DFT results

1. V4ZnGeC2 [P-6m2, No. 187]: r2SCAN unscreened plasma frequency 2.82 eV, √⟨v_F²⟩ 2.50 ×10⁵ m/s, ρλ 18.1 ×10⁻¹⁶ Ω m², minimum plasma frequency 1.89 eV, largest principal value of ω_p 3.19 eV, resistivity–mean free path product along the best axis 14.7 ×10⁻¹⁶ Ω m²
2. V5Pd [Cmmm, No. 65]: r2SCAN atomic volume 13.6 Å^3/atom
3. SrRh2InSn [P4/nmm, No. 129]: r2SCAN minimum Rh–Sn interatomic distance 2.62 Å, minimum Rh–In interatomic distance 2.71 Å, minimum Sr–Rh interatomic distance 3.43 Å
4. Sr2Pd3AgZn4 [P-4m2, No. 115]: r2SCAN reflectance at a wavelength of 450 nm 55 %, reflectance at a wavelength of 550 nm 70 %, reflectance at a wavelength of 633 nm 72 %, reflectance at a wavelength of 650 nm 72 %
5. LiMnF4·H2O [Pnma, No. 62]: r2SCAN+U Pugh's ratio B/G 1.59, longitudinal wave velocity 5.53 km/s, transverse acoustic velocity 3.24 km/s, average sound speed v_avg 3.59 km/s, T_D 499 K, κ_ph,min 1.5 W/m·K
6. Mg3HfIr4 [P4/mmm, No. 123]: r2SCAN Hf-5d N(E_F) per eV per Hf atom 0.33, Ir-5d N(E_F) per eV per Ir atom 0.32
7. Pd2Zn5 [C2/c, No. 15]: r2SCAN Pd 4d orbital occupancy per atom 9.6, palladium 4d band centre (filled states only, Fermi level at zero) -3.43 eV, Zn 3d orbital occupancy per atom 10, zinc 3d band centre (filled states only, Fermi level at zero) -7.68 eV
8. Ba2Pd5Sn4 [Fmmm, No. 69]: r2SCAN ρλ along the worst axis 23.5 ×10⁻¹⁶ Ω m²
9. ReOBr4 [I4/m, No. 87]: r2SCAN+rVV10 Im ε_inter at ħω = 0.5 eV 7.6, Im ε_inter at ħω = 0.75 eV 4.2, Im ε_inter at ħω = 1 eV 9.8, Im ε_inter at ħω = 1.25 eV 12, Im ε_inter at ħω = 1.5 eV 11, Im ε_inter at ħω = 2 eV 15
10. SrLaGa2 [P21/m, No. 11]: r2SCAN (remark: metallic, and in good metals electrons carry most of the heat) Pugh's ratio B/G 1.61, longitudinal wave velocity 3.75 km/s, transverse acoustic velocity 2.19 km/s, average sound speed v_avg 2.43 km/s, T_D 233 K, κ_ph,min 0.47 W/m·K
11. Fe14CoIr [Cmmm, No. 65]: r2SCAN calculated E_gap with SO coupling 0.00 eV
12. K3Ho(PO4)2 [P21/m, No. 11]: r2SCAN Pugh's ratio B/G 1.73, longitudinal wave velocity 5.20 km/s, transverse acoustic velocity 2.97 km/s, average sound speed v_avg 3.30 km/s, T_D 410 K, κ_ph,min 1.1 W/m·K
13. FeCo2Ir [P4/mmm, No. 123]: r2SCAN Im ε_inter at ħω = 3 eV 16, Im ε_inter at ħω = 5 eV 6.4
14. CaHfO3 (calcium hafnium oxide) [P4/mbm, No. 127]: r2SCAN shifted to the HSE06 gap zero-frequency electronic refractive index 1.96, electronic part of the relative permittivity (ε_el) 3.83, 589 nm refractive index 1.99, birefringence Δn at long wavelengths 0.021, refractive-index anisotropy at 589 nm 0.021, V_d 42
15. C26H16N4O4 [P-1, No. 2]: r2SCAN+rVV10 shear elastic modulus 6.4 GPa, Young modulus 17.0 GPa, lateral contraction ratio ν 0.33, density 1.62 g cm⁻³, bulk modulus 15.3 GPa, universal anisotropy index A^U 4.6
16. MgZr6Zn23 [Fm-3m, No. 225]: r2SCAN atomic volume 15.8 Å^3/atom
17. Sr3Mg2Cu2As4 [P-3m1]: r2SCAN CBM effective mass 0.73 m0
18. Ni4GeB [C2/c, No. 15]: r2SCAN (remark: elastically unstable) elastic constant C11 331 GPa, elastic constant C12 130 GPa, elastic constant C13 149 GPa, elastic constant C22 263 GPa, elastic constant C23 161 GPa, elastic constant C33 312 GPa
19. Y5Pt3 [P63/mcm]: r2SCAN unscreened plasma frequency 2.45 eV, √⟨v_F²⟩ 2.45 ×10⁵ m/s, ρλ 21.1 ×10⁻¹⁶ Ω m², minimum plasma frequency 2.03 eV, largest principal value of ω_p 3.13 eV, resistivity–mean free path product along the best axis 13.3 ×10⁻¹⁶ Ω m²
20. Rh4SiP [R-3m, No. 166]: r2SCAN calculated bandgap 0.00 eV
21. SnBr4·5H2O [C2/c, No. 15]: r2SCAN+rVV10 formation energy -1.02 eV atom⁻¹
22. CsSr2TaO5 [Immm, No. 71]: r2SCAN energy above the ground-state hull 7 meV per atom, atomisation energy per atom 5.92 eV atom⁻¹, density 6.37 g cm⁻³, formation energy per atom including spin-orbit coupling -2.977 eV atom⁻¹
23. Li5PS4F2 [Amm2, No. 38]: HSE06 calculated bandgap 3.32 eV
24. Cu3Cr(PO4)4 [Pm, No. 6]: r2SCAN Cr magnetic moment 1.87 μ_B